Simulation summary

LaMgPtAl (Amm2) was studied in DFT (r2SCAN), where its absorption of a small sphere in water (400 to 700 nm) equals 17 μm²/μm³ and its absorption of a small sphere in water (700 to 1350 nm) equals 5.6 μm²/μm³.